DFT results

When the reaction Ir(chd)* → Ir(cyclo[CH2CHCHCHCHCH])* + H* on Ir(111) (chd: 1,3-cyclohexadiene) is calculated with harmonic transition-state theory on r2SCAN+rVV10//rev-vdW-DF2 (remark: the same calculation in rev-vdW-DF2 missed its lab check on barriers), the log₁₀ of the forward rate constant k$_f$ (s⁻¹) at 200 °C is 7.8, the log₁₀ of the forward rate constant k$_f$ (s⁻¹) at 300 °C is 8.7, the log₁₀ of the forward rate constant k$_f$ (s⁻¹) at 400 °C is 9.2 and the log10 of the reverse reaction rate per site in s⁻¹ at unit coverages and 300 °C is 6.4.
We ran harmonic transition-state theory on r2SCAN+rVV10//rev-vdW-DF2 on the AlH(CH$_3$)* → AlH* + CH$_3$* step on the Al-terminated (110) facet of γ-TiAl (remark: the same calculation in rev-vdW-DF2 missed its lab check on barriers; no saddle was found on the path; the slab's lower magnetic state isn't used) and found that its log₁₀ of the forward rate constant k$_f$ (s⁻¹) at 200 °C is 7.9, its log₁₀ of the forward rate constant k$_f$ (s⁻¹) at 300 °C is 8.9, its log₁₀ of the forward rate constant k$_f$ (s⁻¹) at 400 °C is 9.6 and its log10 of the reverse reaction rate per site in s⁻¹ at unit coverages and 300 °C is 12.2.
We ran harmonic transition-state theory on rev-vdW-DF2 on the reaction Ti(NH3)Cl* → TiCl* + NH3* on N/Ti-terminated TiN(100) (remark: this method missed its lab check on barriers) and found that its log₁₀ of the forward rate constant k$_f$ (s⁻¹) at 200 °C is 6.7, its log₁₀ of the forward rate constant k$_f$ (s⁻¹) at 300 °C is 7.7, its log₁₀ of the forward rate constant k$_f$ (s⁻¹) at 400 °C is 8.5 and its log10 of the reverse reaction rate per site in s⁻¹ at unit coverages and 300 °C is 10.7.
When the reaction Ru(C6H6)(tmm)* → Ru(CH2C(CH)CH2)(C6H6)* + H* on Ru(0001) precovered with 12.6 O per nm² (1.59 nm² cell, tmm: trimethylenemethane) is calculated with harmonic transition-state theory on RPBE//rev-vdW-DF2 (remark: includes a transfer of charge that depends on the cell, and is probably overstated; the barrier may be too low, as DFT didn't follow the whole path), the log₁₀ of the forward rate constant k$_f$ (s⁻¹) at 200 °C is -13.2, the log₁₀ of the forward rate constant k$_f$ (s⁻¹) at 300 °C is -9.0 and the log₁₀ of the forward rate constant k$_f$ (s⁻¹) at 400 °C is -6.0.
We ran harmonic transition-state theory on rev-vdW-DF2 on the surface reaction Mo(PF$_2$)(PF$_3$)_ads → Mo(PF$_2$)_ads + PF$_3$_ads over Mo(110) (remark: this method missed its lab check on barriers; no saddle was found on the path) and found that its log₁₀ of the forward rate constant k$_f$ (s⁻¹) at 200 °C is 8.5, its log₁₀ of the forward rate constant k$_f$ (s⁻¹) at 300 °C is 9.4, its log₁₀ of the forward rate constant k$_f$ (s⁻¹) at 400 °C is 10.1 and its log10 of the reverse reaction rate per site in s⁻¹ at unit coverages and 300 °C is 12.5.
When SiH$_2$CH$_3$* dissociation into CH$_3$* and SiH$_2$* on the Ni/Si-terminated NiSi(111) surface is calculated with harmonic transition-state theory on r2SCAN+rVV10//rev-vdW-DF2 (remark: the same calculation in rev-vdW-DF2 missed its lab check on barriers), the log₁₀ of the forward rate constant k$_f$ (s⁻¹) at 200 °C is 3.8, the log₁₀ of the forward rate constant k$_f$ (s⁻¹) at 300 °C is 5.2, the log₁₀ of the forward rate constant k$_f$ (s⁻¹) at 400 °C is 6.3 and the log10 of the reverse reaction rate per site in s⁻¹ at unit coverages and 300 °C is 0.6.
When the reaction Rh(CH2CHCH2)* → Rh* + CH2CHCH2* on Rh(111) precovered with 11.9 O per nm² (1.01 nm² cell) is calculated with harmonic transition-state theory on optB88-vdW//rev-vdW-DF2 (remark: the same calculation in rev-vdW-DF2 missed its lab check on clean surfaces' barriers; the layer rearranges into a higher form than its reference, and a lower one may exist; the barrier may be too high, as the path starts above the reactants' lowest state), the log₁₀ of the forward rate constant k$_f$ (s⁻¹) at 200 °C is -10.8, the log₁₀ of the forward rate constant k$_f$ (s⁻¹) at 300 °C is -6.7, the log₁₀ of the forward rate constant k$_f$ (s⁻¹) at 400 °C is -3.8 and the log10 of the reverse reaction rate per site in s⁻¹ at unit coverages and 300 °C is 1.4.
We ran harmonic transition-state theory on RPBE//rev-vdW-DF2 on the reaction WCp2* → W(Cp)* + (Cp)* on W(110) and found that its log₁₀ of the forward rate constant k$_f$ (s⁻¹) at 200 °C is 5.4, its log₁₀ of the forward rate constant k$_f$ (s⁻¹) at 300 °C is 6.8, its log₁₀ of the forward rate constant k$_f$ (s⁻¹) at 400 °C is 7.8 and its log10 of the reverse reaction rate per site in s⁻¹ at unit coverages and 300 °C is 4.1.